Calculated properties

At the r2SCAN level, an O atom (bonded to 1 In and 3 Zn; 3.61 Å from the defect) at interstitial H (charge -1; as a hydroxyl; nearest metals Zn at 2.5 Å, Zn at 2.6 Å, Zn at 2.7 Å, In at 2.9 Å and Zn at 3.2 Å) in a-InZnO (In:Zn = 1:1) (remark: not checked against measurements; a learned potential made the glass; it may ionize in a larger cell; metals trap two of the electrons, and in HSE06 such forms are almost never as stable as charge +1; without the cell's charged background, about 0.2 eV higher per unit of positive charge; with the core hole its sign may differ) shows an initial-state contribution to the O 1s binding energy shift from the average over O atoms in the defect-free film of 0.14 eV and an initial-state ΔBE(O 1s) vs. the same atom without the defect of 0.01 eV.
According to r2SCAN, an O atom (bonded to 2 Ga and 1 Zn; 2.75 Å from the defect) at an O vacancy holding one H (charge -1; as H on metal; the missing O was bonded to 2 Ga and 1 Zn; nearest metals Ga at 1.5 Å, Ga at 1.7 Å, Zn at 2.3 Å, Ga at 3.2 Å and Ga at 3.3 Å) in amorphous 1:3:2 indium-gallium-zinc oxide (remark: not checked against measurements; a learned potential made the glass; metals trap two of the electrons, and in HSE06 such forms are almost never as stable as charge +1; without the cell's charged background, about 0.2 eV higher per unit of positive charge; with the core hole its sign may differ) has an initial-state contribution to the O 1s binding energy shift from the average over O atoms in the defect-free film of 0.35 eV and an initial-state ΔBE(O 1s) vs. the same atom without the defect of 0.08 eV.
According to a mean-field microkinetic model on rev-vdW-DF2 (worse than guessing on published processes), thermal ALD Mo on Mo(111) substrates, precursor Mo(PhEt)2 with O3 as first and H2 as second coreactant (doses: 10 Pa for 2 s then 100 Pa for 10 s then 100 Pa for 10 s, with 5 s purges, PhEt: ethylbenzene) (remark: this model missed its lab check; the precursor already loosens a ligand as it lands; the model has no sink for the precursor's carbon, so any that stays limits growth; saturation is unsure, as dense layers rebuild the surface; no growth of Mo, with solid MoO2 favoured; that may be false, as this functional puts deposition too far uphill; the precursor alone deposits more if its residues can form a compound) has a net Mo gain per ALD cycle at a substrate temperature of 100 °C of 0.00 atoms/nm².
According to r²SCAN+rVV10, a free-standing GeO2(110) thin film (rutile, P42/mnm, 6 cation layers) (2×1 cell, bare, doped with 2 N for O and 1 O vacancy per 36 Å² cell, dopants in the middle layers) (remark: not checked against measurements) has a dopant-induced mean bond-vector change of cation layer 1 (counted from each surface and averaged over both faces) of 0.01 Å, a dopant-induced mean bond-vector change of cation layer 2 (counted from each surface and averaged over both faces) of 0.03 Å and a dopant-induced mean bond-vector change of cation layer 3 (counted from each surface and averaged over both faces) of 0.24 Å.
According to HSE06 on r²SCAN geometries, O on Sb's site at the Al core of the 90° Shockley partial in AlSb (F-43m) (Burgers vector 1/6⟨112⟩, line along ⟨110⟩, glide plane (111), core structure: glide set, with the double-period reconstruction, one defect per 17.5 Å of line) (remark: not checked against measurements) has a ground-state charge of the core-segregated defect with EF at the middle of the band gap of 1 e, an equilibrium charge state q in the bulk for EF = E_VBM + Eg/2 of -1 e and a (+1/-1) transition level above the bulk valence band maximum for the defect in bulk material of 0.74 eV.
According to LC-ωPBE-D3(BJ)/SMD//B3LYP-D4, the aqueous cleavage of the Sn-O bond of Sn(OH)3-OSi(OH)3 (a cluster model of a silicate of Sn) by HF2⁻ (3 further explicit waters, etchant at 1 mol/L, an alternative to the lowest path found, a path on which the metal first binds the new group) (remark: this method missed its lab check; the metal has fewer neighbors than in many solids, so may react far more easily than its film; the metal may hold too few waters; ωB97M-V's barriers on metals are below measured ones; forms with a further bridge, which can be much lower, were left out) has a Gibbs free energy of activation ΔG‡ at 25 °C for the greatest climb from the reactants or any previously reached minimum of 48.9 kJ/mol.
At the HSE06 on r²SCAN geometries level, boron on the gallium sublattice at a threading edge dislocation with b = 1/3⟨11-20⟩ in gallium(III) nitride (P63mc, #186) (Burgers vector 1/3⟨11-20⟩, line along [0001], glide plane (1-100), core structure: 8 ring, one defect per 10.4 Å of line) (remark: not checked against measurements) shows a ground-state charge of the core-segregated defect with EF at the middle of the band gap of 0.00 e and an equilibrium charge state q in the bulk for EF = E_VBM + Eg/2 of 0.00 e.
At the r²SCAN+rVV10 level, tetragonal (P42/nmc) HfO2 with Sr on 6.25% of the cation sites and Ta on 12.5% of the cation sites (stress-free, one quasi-random Hf26Ta4Sr2O64 cell) (remark: the tetragonal cell is distorted, and is tetragonal only on average) shows a ⟨Z*⟩ of Ta of 6.23 e, a ⟨Z*⟩ of Hf of 5.28 e, a ⟨Z*⟩ of Sr of 2.59 e and a ⟨Z*⟩ of O of -2.61 e.
According to optB88-vdW//rev-vdW-DF2, N2 adsorbed on Ru(0001) precovered with 2.5 acac per nm² (1.59 nm² cell, acac: acetylacetonate) (remark: the same calculation in rev-vdW-DF2 missed its lab check on clean surfaces; the clean surface's cell may differ in width) has a weakening of adsorption relative to the clean surface (positive if weaker) of 0.01 eV.
According to HSE06 ΔSCF on r²SCAN+rVV10 geometries, a surface Si atom (bonded to Si and 2 Ge, and to Cl of the adsorbate; 0.6 Å below the adsorbate-free surface's top heavy atom) beside intact adsorbed AlCl3 on bare Si0.5Ge0.5(100) slab with surface dimers buckled in a p(2 × 2) pattern (coverage 0.82 per nm²) (remark: its lab check passed, but had no case like this; one random arrangement of the alloy) has an EB(Si 2p3/2) (adsorbate-free surface E_vac = 0, calibrated to one experimental line) of 104.97 eV and an EB(Si 2p3/2) − EB(substrate Si 2p3/2) of 0.75 eV.
According to r²SCAN+rVV10, the reaction C-C + HBr → C-Br + H-C of one molecule with one C-C bond in hydrogenated amorphous carbon (a-C:H) with 36% H (modelled as C96H54) (at one 1.58 Å bond picked for a low transition state, with the attacked C bonded to 1 H and 2 C, and the leaving C to 4 C at angles of 91°, 113° and 133° to the bond, in the product) (remark: the glass is a bond-switching model; the search may have missed a lower form) has a d(C_attacked–C_leaving) of 2.64 Å, a distance of the molecule's bromine atom from the attacked carbon atom of 1.93 Å, a distance between the attacking molecule's bromine and the transferring hydrogen of 2.74 Å and a d(C_leaving–H_transferred) of 1.09 Å.
At the harmonic transition-state theory on r²SCAN+rVV10//rev-vdW-DF2 level, the bond-breaking step that turns adsorbed Al(C2H5)2Cl into adsorbed Al(C2H5)2 plus chlorine adatom on Al/Ru-terminated RuAl(110) (remark: the same calculation in rev-vdW-DF2 missed its lab check on barriers; the slab's lower magnetic state isn't used) shows a log10 of the forward rate coefficient in s⁻¹ at 200 °C of 9.8, a log10 of the forward rate coefficient in s⁻¹ at 300 °C of 10.4, a log10 of the forward rate coefficient in s⁻¹ at 400 °C of 10.9, a log10 of the reverse rate coefficient in s⁻¹ per surface site at 300 °C, for unit coverages of the reacting species of 11.1 and a log₁₀ of the surface reaction probability per collision from the gas phase at 300 °C of 0.0.
At the binary-encounter-Bethe (BEB) theory on G0W0 levels//ωB97X-D3(BJ) level, gaseous MoCp2(OH)2 (name: bis(cyclopentadienyl)dihydroxomolybdenum) (remark: not checked against measurements) shows an electron-impact ionisation rate coefficient for Maxwellian electrons at kT = 2 eV of 2.1e-15 m³/s, an electron-impact ionisation rate coefficient for Maxwellian electrons at kT = 3 eV of 1.2e-14 m³/s, an electron-impact ionisation rate coefficient for Maxwellian electrons at kT = 5 eV of 6e-14 m³/s and an electron-impact ionisation rate coefficient for Maxwellian electrons at kT = 10 eV of 2.7e-13 m³/s.
According to r²SCAN+rVV10 on rev-vdW-DF2 geometries, an ordered monolayer of the carboxylic acid C19H38O2 (R-COOH → RCOO* + ½ H2, R = octadecyl) on bare WC(0001), ending in W (3.9 molecules per nm², 2 per cell) (remark: this kind of calculation missed its lab check; such changes were mostly too negative; a carboxylate has bent over, and binds through its carbon too) has a work function shift relative to the uncoated surface of -1.55 eV.
At the HSE06 ΔSCF on r²SCAN geometries level, a Zn atom (with a share of the trapped electrons; neighbours O at 1.90, 2.03 and 2.15 Å; nearest metal Ga at 2.41 Å; 1.73 Å from the defect) at an O vacancy (charge 0; the missing O was bonded to 2 In, 1 Ga and 1 Zn; nearest metals Zn at 1.7 Å, Ga at 2.0 Å, In at 2.4 Å, In at 2.6 Å and Ga at 3.2 Å) in amorphous 4:1:1 indium-gallium-zinc oxide (remark: not checked against measurements; a learned potential made the glass) shows a core-electron binding energy shift ΔCEBE of Zn 2p from the Zn mean in the defect-free film of 0.25 eV.
At the HSE06 ΔSCF on r²SCAN+rVV10 geometries level, a C atom (bonded to 2 H, N and C, and to Zr of the surface) of intact adsorbed Zr(NEtMe)4 on clean monoclinic ZrO2(-111) surface (coverage 0.75 per nm²) (remark: its lab check passed, but had no case like this) shows an EB(C 1s) (adsorbate-free surface E_vac = 0, calibrated to one experimental line) of 290.80 eV.
At the ωB97M-V/SMD//B3LYP-D4 level, the aqueous cleavage of the Si-O bond of SiH(GeH3)2-OH (a cluster model of SiGe) by acid hydrolysis with H3O⁺ (3 further explicit waters, etchant at 1 mol/L, associative path) (remark: this method missed its lab check; the change with temperature is unreliable; probably too high, as the hydronium must stay beside the bond) shows a Gibbs free energy of activation ΔG‡ at 80 °C for the greatest climb from the reactants or any previously reached minimum of 64.8 kJ/mol, a decadic logarithm of the Eyring–Polanyi rate per bond in s⁻¹ at 80 °C with etchant at 1 mol dm⁻³ of 3.3, a Gibbs free energy of activation ΔG‡ at 160 °C for the greatest climb from the reactants or any previously reached minimum of 80.0 kJ/mol and a decadic logarithm of the Eyring–Polanyi rate per bond in s⁻¹ at 160 °C with etchant at 1 mol dm⁻³ of 3.3.
At the r2SCAN level, an O atom (bonded to 1 In, 1 Ga and 2 Zn; 2.72 Å from the defect) at interstitial H (charge -1; as H on metal; nearest metals Zn at 1.7 Å, In at 1.9 Å, Zn at 2.2 Å, Zn at 3.3 Å and Zn at 3.3 Å) in amorphous In-Ga-Zn oxide (In:Ga:Zn = 5:1:6) (remark: such values missed their lab check; a learned potential made the glass; usually not the lowest form at this charge) shows a ¹⁷O quadrupole coupling constant (C_Q) of 3.40 MHz and a quadrupolar asymmetry of 0.37.
According to r²SCAN on r²SCAN+rVV10 geometries, an N atom (in C6H18N3Zr; bonded to 2 C and Zr, and to Ga of the surface) of the adsorbed product of the step O-H* + Zr(NMe2)4 → O-Zr(NMe2)3* + HNMe2 on hydroxylated β-Ga2O3(010), with 5.8 terminal OH and 5.8 bridging OH per nm² (coverage 0.73 per nm²) (remark: the product may have lower forms) has a Bader effective charge of nitrogen in the ground state of -1.27 e, a Bader charge on core-ionised N, counting the hole's positive charge of -1.21 e and a core-hole-induced increase in the adsorbate's Bader electron count (overestimates CT) of 0.26.
At the r2SCAN level, (111) cleavage through a layer of substitutional Sn on Ge sites in germanium (Fd-3m, #227) (1.79 Sn per nm² or 1 per 4 primitive cells of the plane, neutral cell, cut between atomic planes 2.46 Å apart, with Sn in the crystal before cleaving) shows a Bader charge on Sn of 0.33 e and a shortest Sn-Ge interatomic distance of 2.569 Å.
According to HSE06, the zirconium–fluorine complex (Zr(La)–F(O)) in hexagonal lanthanum(III) oxide (charge -1, spin 1/2, on the O site with 6 La at a mean 2.73 Å, about C1 symmetry, nucleus: F with 5 La at 2.61 to 2.93 Å and 2 O at 2.94 to 2.98 Å, part of the defect, 2.77 Å from the atom with the most spin) (remark: the cell is far too small for this state; in a test radical the isotropic part was over 25% off the all-electron value) has an isotropic part of the fluorine-19 hyperfine coupling of 3.54 MHz and an anisotropic ¹⁹F hyperfine constant b (A∥ = a + 2b) of 0.66 MHz.
At the r2SCAN level, Pb substituting for Au at the Σ7 (321)[-111] symmetric tilt grain boundary in fcc Au (one Pb atom per 0.32 nm² of boundary, pulled along its normal at 0 K with the lateral lattice held, 44-site bicrystal 5.1 Å across at its narrowest with boundaries 12 Å apart) (remark: not checked against measurements; the boundary with Pb rearranged before its highest stress) shows a segregation-induced change in ideal GB tensile strength relative to the clean GB of -32.2 %.
According to LDA, a PtSSe (Se-Pt-S from the bottom) on SnS2 bilayer sliding from AbC AbC to AbC BcA stacking (sites lettered from the bottom, anions in capitals, strained to a common lattice) (remark: not checked against measurements; the LDA lacks long-range dispersion) has an interlayer binding energy (in AbC BcA stacking) of 12.87 meV/Å².
At the HSE06 level, a P vacancy with added H near the interface of Al2O3 on In-terminated InP(001) (2.0 Å into the InP from interface 1, the upper cation-terminated (001) face of InP against Al2O3) (remark: one site in one model; includes a wider rearrangement of the stack; not checked against measurements) shows a dissociation energy to interstitial H 9.1 Å inside the InP, Fermi level at the bottom of the InP conduction band of 1.51 eV.
According to binary-encounter-Bethe (BEB) theory on G0W0 levels//ωB97X-D3(BJ), gaseous Si(nPr)Cl (name: chloro(propyl)silicon) (remark: this method missed its lab check) has a peak total electron-impact ionisation cross-section of 16.0 Å².
According to r2SCAN, an O atom (bonded to 1 In and 2 Ga; 3.34 Å from the defect) at an O vacancy (charge 0; the missing O was bonded to 3 In and 1 Ga; nearest metals In at 1.5 Å, In at 2.4 Å, Ga at 2.5 Å, In at 2.6 Å and In at 2.8 Å) in amorphous In-Ga oxide (In:Ga = 3:1) (remark: such values missed their lab check; a learned potential made the glass; it may ionize in a larger cell; includes a lasting rearrangement of the glass) has a ¹⁷O quadrupole coupling constant (C_Q) of 5.72 MHz and a quadrupolar asymmetry of 0.07.
At the ωB97M-V/C-PCM//B3LYP-D4 level, aqueous H3PO4 attack breaking the Si-O bond of Si(CH2CH2CF3)(OH)2-OSiH3 (cluster model of a low-k dielectric film or a silane monolayer) (3 further explicit waters, etchant at 1 mol/L, a second alternative to the lowest path found, associative path) (remark: this method missed its lab check) shows a Gibbs free energy of activation ΔG‡ at 25 °C for the greatest climb from the reactants or any previously reached minimum of 92.6 kJ/mol.
According to RPBE, the vacancy–carbon complex (V(Lu)–C(i)) in Al3Lu (Pm-3m, #221) (remark: not checked against measurements) has a formation energy above that of the most favorable C site, at the Al-rich extreme where the formation energy of a native defect falls to zero of 0.17 eV, a formation energy above that of the most favorable C site, at the Lu-rich extreme where the formation energy of a native defect falls to zero of 2.66 eV and an E_f − E_f,min for C sites at mid-range chemical potentials of 1.41 eV.
At the r²SCAN+rVV10 level, a short-circuited Pt(111)/wurtzite Al0.67Sc0.33N(0001)/Pt(111) capacitor (8 cation planes thick, ordered alloy with zigzag chains of the rarer cation, fcc Pt strained to fit the film, abrupt single-domain model, polarized from bottom to top, with one added N atom in the bottom electrode, one per 55 Å², neutral cell, planes counted from the interface that the polarization points away from) (remark: not checked against measurements) shows an out-of-plane polar off-centering of cations relative to anions in cation plane 7 of 0.51 Å and an out-of-plane polar off-centering of cations relative to anions in cation plane 8 of 0.56 Å.
According to HISS, the hafnium–fluorine complex (Hf(Si)–F(O)) in alpha-quartz silicon dioxide (net spin 1 μB at charge 0 and 0 μB at charge -1, in a metastable form at charge -1) (remark: it has rearranged away from the named sites; one charge is never the lowest (negative U)) has a ΔQ in the one-dimensional configuration coordinate diagram (0/-1) of 4.82 amu^½ Å and a largest single-atom relaxation between charge states 0 and -1 of 0.72 Å.
According to harmonic transition-state theory on r²SCAN+rVV10//rev-vdW-DF2, the elementary reaction cyclo[C(CH2)CCCHCH]_ads → cyclo[C(CH)CCCHCH]_ads + H_ads over Al-terminated D023-type ZrAl3(110) (remark: the same calculation in rev-vdW-DF2 missed its lab check on barriers) has a log10 of the forward rate coefficient in s⁻¹ at 200 °C of -0.1, a log10 of the forward rate coefficient in s⁻¹ at 300 °C of 2.2, a log10 of the forward rate coefficient in s⁻¹ at 400 °C of 3.9 and a log10 of the reverse rate coefficient in s⁻¹ per surface site at 300 °C, for unit coverages of the reacting species of 2.7.
According to r2SCAN, (Be, Si)-codoped w-AlN with Be on 16.7% and Si on 16.7% of cation sites (stress-free, one quasi-random Al32Be8Si8N48 cell, lowest unconstrained path found for polarization reversal in 48 formula units) (remark: not checked against measurements) has a barrier height for polarization switching of 75.9 meV per formula unit.